Computed values

* (010) La<sub>2</sub>AlSi surface (Amm2), film thickness 9.0 Å: DFT-PBEsol work function 3.0 eV
* Nb4VRu (P4/mmm), (110) surface, 11.2 Å film: BEEF-vdW work function 4.5 eV
* (110) CoNi<sub>3</sub>Cu<sub>2</sub> surface (P4mm), film thickness 5.2 Å: DFT-PBEsol work function 5.0 eV
* AlAsO4 (Cmmm), (100) surface, 12.0 Å film: vdW-DF3-opt1 work function 7.9 eV
* (010) La<sub>3</sub>In<sub>2</sub>Ga<sub>2</sub> surface (C2/m), film thickness 6.2 Å: DFT (r2SCAN) work function 3.2 eV
* (11-20) Np<sub>2</sub>NSb surface (R-3m), film thickness 6.7 Å: DFT-PBEsol work function 3.2 eV
* (010) TaW<sub>3</sub> surface (Immm), film thickness 9.0 Å: DFT (LDA) work function 4.6 eV
* (100) V<sub>4</sub>Ru<sub>4</sub>Ni<sub>5</sub> surface (I4/m), film thickness 4.6 Å: r2SCAN+rVV10 work function 4.4 eV
* Ru2CoCuAl4, (110) film, about 8 Å thick: hybrid DFT (HSE06) (remark: doubtful) work function 4.8 eV
* (100) Zr<sub>4</sub>TaC<sub>4</sub> surface (I4/m), film thickness 3.6 Å: HISS work function 3.0 eV
* (110) Pd<sub>4</sub>SiP surface (I4<sub>1</sub>/amd), film thickness 4.0 Å: DFT-PBEsol work function 5.0 eV
* (11-20) HfTi<sub>3</sub>C<sub>2</sub>N<sub>2</sub> surface (R3m), film thickness 4.6 Å: DFT (r2SCAN) work function 3.5 eV
* In<sub>3</sub>Se<sub>4</sub>, neutral In monovacancy (VIn) (6-fold site) in a sheet, 28-atom simulation cell: HISS (remark: doubtful) work function 5.9 eV
* tetragonal YMn₂GeSi (I4mm), (100) face, 3.9 Å slab: DFT (r2SCAN) work function 4.1 eV
* (100) Y<sub>3</sub>Fe<sub>2</sub>B<sub>2</sub>N<sub>3</sub> surface (I4/mmm), film thickness 3.4 Å: DFT-PBEsol work function 3.0 eV
* (100) Sc<sub>5</sub>Co<sub>2</sub>In<sub>4</sub> surface (Pbam), film thickness 3.7 Å: hybrid DFT (HSE06) work function 3.3 eV
* W5RuIr4 (P4/mmm), (101) surface, 10.9 Å film: DFT-PBEsol work function 4.6 eV
* (001) Rh<sub>2</sub>Sn surface (Pnma), film thickness 4.0 Å: hybrid DFT (HSE06) work function 4.5 eV
* (10-10) Hf<sub>2</sub>Fe<sub>3</sub>Sn surface (P6<sub>3</sub>/mmc), film thickness 4.4 Å: DFT (r2SCAN) work function 3.9 eV
* (010) Cs<sub>2</sub>Ge<sub>3</sub>Te<sub>5</sub> surface (C2/m), film thickness 6.5 Å: DFT (LDA) work function 4.3 eV
* (100) ZrRhCuSi<sub>2</sub> surface (I-4m2), film thickness 3.7 Å: hybrid DFT (HSE06) work function 4.2 eV
* (001) BaAg<sub>4</sub>As<sub>2</sub> surface (P4<sub>2</sub>/mnm), film thickness 10.7 Å: HISS work function 4.1 eV
* (101) V<sub>3</sub>Mo<sub>2</sub>Ru surface (P4/mmm), film thickness 11.4 Å: hybrid DFT (HSE06) work function 3.8 eV
* CuSe<sub>2</sub>, (10-10) slab, around 10 Å in thickness: DFT-PBEsol work function 5.1 eV
* Hf<sub>4</sub>Ru<sub>3</sub>Ir, (100) slab, ~11 Å slab cut parallel to {110} of the cubic parent structure, with Pt occupying the outermost Ru sites: DFT (r2SCAN) work function 4.0 eV
* CaAgGe<sub>2</sub>, (010) slab, thickness ≈ 8 Å, indices referred to the ordered cell, Au substituted for the outermost Ag: hybrid DFT (HSE06) work function 4.1 eV
* NiAu<sub>2</sub>Zn, (110) slab, ~8 Å thick, outermost Au replaced by Ag: DFT-PBEsol work function 4.6 eV
* (001) Pd<sub>8</sub>Cu<sub>2</sub>In surface (C2/m), film thickness 11.8 Å: DFT-PBEsol work function 4.9 eV
* (11-20) V<sub>2</sub>IrC surface (P6<sub>3</sub>/mmc), film thickness 7.1 Å: DFT-PBEsol work function 4.3 eV
* (100) PtSi surface (I4/mcm), film thickness 8.2 Å: DFT (r2SCAN) work function 4.6 eV [experiment: PtSi (Pnma): work function 5.4 eV (approximate mid-value of reported values)]
* In2Se5 (I4/m), (100) surface, 3.6 Å film: MS0 work function 6.2 eV
* TaSn<sub>4</sub>S<sub>5</sub>Se<sub>5</sub> (Cm), two-dimensional crystal, thickness 1 layer: DFT (LDA) (remark: doubtful) work function 5.6 eV